Within HSE06, NaAgCdPbO4 [I-4] is found to have a ΔE_mix vs. I-42m Ag2CdPbO4 and I-42m Na2CdPbO4 of -5.431 meV/atom.